{"formula": "AlRhRuSi(110)", "sg": "F-43m, no. 216", "case": "4.2 Å thin film", "xc": "PET-MAD-S 1.6 (machine-learned potential)", "surface energy γ [J/m^2]": 2.06}
{"formula": "CsTiTe2", "sg": "C2/c", "case": "(001) surface, 8.8 Å film", "xc": "PET-OMat-S+D3(BJ) (machine-learned potential)", "surface energy γ [J/m^2]": 0.61}
{"formula": "Li₂TeI₆", "sg": "R-3, no. 148", "xc": "PET-MAD-S 1.6+D3(BJ) (machine-learned potential)", "remark": "without LO-TO splitting", "highest Γ-point phonon frequency [cm-1]": 243}
{"formula": "La3Bi7", "case": "(010) film, about 13 Å thick, with Sn for the outermost Bi", "xc": "r²SCAN", "computed energy band gap [eV]": 0.00}
{"formula": "SnV(10-10)", "sg": "P6/mmm, no. 191", "case": "12.5 Å thin film", "xc": "PBEsol+DMFT", "maximum long-time d-shell magnetic moment in the paramagnetic phase [μ_B]": 0.665, "maximum short-time (τ = 0) d-shell moment [μ_B]": 2.100, "effective mass enhancement": 1.581}
{"formula": "GeSiC", "sg": "Cm", "case": "(010) surface, 5.0 Å film", "xc": "HSE06", "WF [eV]": 4.64}
{"formula": "OsNiBa₂O₆", "sg": "Fm-3m, no. 225", "case": "La_Ba, 1 in every 8 substituted", "xc": "r²SCAN", "remark": "doubtful", "energy of substitution [eV]": -2.26}
{"formula": "Cu₃Y₂Si", "sg": "Fmmm, no. 69", "xc": "r²SCAN", "electronic density of states near the Fermi level (within about 0.4 eV) [states/eV per atom]": 0.560}
{"formula": "La₂STe₂(110)", "sg": "Cmc2₁, no. 36", "case": "8.7 Å thin film", "xc": "HSE06", "electron affinity (EA) [eV]": 3.55}
{"formula": "In₂Ir(101)", "sg": "I4/mcm, no. 140", "case": "12.8 Å thin film", "xc": "HSEsol", "remark": "doubtful: it includes the strain energy of another functional's geometry", "surface energy γ [J/m^2]": 1.08}
{"formula": "Zr₈NO₂", "case": "slab cut parallel to the (10-10) plane, thickness: approx. 12 Å, indexing: ordered cell, substitution: S for outermost O", "xc": "PBEsol", "electronic density of states near the Fermi level (within about 0.2 eV) [states/eV per atom]": 0.936}
{"formula": "MnTlLi₂Br₆(100)", "sg": "P-1, no. 2", "case": "5.2 Å thin film", "xc": "PBEsol", "net magnetization [μB/atom]": 0.40}
{"formula": "CsTlF2", "sg": "C2/m", "case": "(001) surface, 16.2 Å film", "xc": "r²SCAN", "electron affinity (EA) [eV]": 1.59}
{"formula": "Ni₂Cu₂AuZr", "sg": "Imm2, no. 44", "xc": "LAK", "computed energy band gap [eV]": 0.00}
{"formula": "double perovskite IrZnLa₂O₆(010)", "case": "5.7 Å thin film", "xc": "r²SCAN", "surface energy γ [J/m^2]": 1.37}
{"formula": "yttrium orthoniobate", "sg": "P2/c, no. 13", "xc": "BEEF-vdW", "electron band mass [m₀]": 1.97}